crystal & symmetry & functional & remark & magnetic moment [μB per atom] \\
\hline
MgZn$_3$Se$_4$ & P-43m, No. 215 & r2SCAN & - & 0.00 \\
Zr$_2$Ru$_3$SiTe & R3m, No. 160 & revTPSS & - & 0.00 \\
La$_2$AcTaNb$_2$O$_{12}$ & Cc, No. 9 & r2SCAN & - & 0.00 \\
AgInTe$_2$ & Pna2$_1$, No. 33 & r2SCAN+rVV10 & - & 0.00 \\
MgZn$_2$In$_9$As$_3$Se$_{12}$ & P1, No. 1 & r2SCAN+rVV10 & - & 0.00 \\
CaYOsIr3 & R3m & r2SCAN & - & 0.00 \\
Be$_2$CoTe$_3$ & Imm2, No. 44 & r2SCAN+rVV10 & - & 0.00 \\
filled skutterudite CeFe4P12 & - & r2SCAN & - & 0.00 \\
Ca$_2$MgTe$_3$ & P-3m1, No. 164 & r2SCAN+rVV10 & - & 0.00 \\
Be$_2$In$_2$Al$_2$SeS$_7$ & P1, No. 1 & r2SCAN+rVV10 & - & 0.00 \\
Sr$_2$AuSb & Fm-3m, No. 225 & r2SCAN & - & 0.00 \\
FePd$_{15}$O$_{16}$ & Fmmm, No. 69 & r2SCAN+U & the magnetic order is undecided & 0.12 \\
RuBi$_2$ & Pnnm, No. 58 & r2SCAN & - & 0.00 \\
NaMgMn$_2$GeAs & P4mm, No. 99 & r2SCAN & - & 0.00 \\
Ge2TeI2 & R-3m & HSE06+D3 & - & 0.00 \\
pyrochlore Sn$_2$Ta$_2$O$_7$ & - & HSEsol & - & 0.00 \\
CsBaSb & Pnma, No. 62 & r2SCAN & - & 0.00 \\
PrBO3 & P-1 & HSE06 & 4f moments left out & 0.00 \\
Mg$_3$Al$_4$C$_4$S & R-3m, No. 166 & r2SCAN & - & 0.00 \\
Tc$_6$RuPt & P-6m2, No. 187 & r2SCAN & - & 0.00 \\
Au$_3$Si$_4$P$_4$H & Cmc2$_1$, No. 36 & r2SCAN & - & 0.00 \\
ZnSiS$_3$ & C222$_1$, No. 20 & r2SCAN+rVV10 & - & 0.00 \\
Ta$_6$Te$_5$ & Cmcm, No. 63 & rev-vdW-DF2 & - & 0.00 \\
Mo3Al2Si4 & C222 & r2SCAN & - & 0.00 \\